Computed values

1. K₂Na₂Zn₃CdBi₂Sb₂ (space group Cm): r2SCAN energy of mixing from KNaCd2BiSb and KNaZn2BiSb in the P3m1 structure 11.40 meV/atom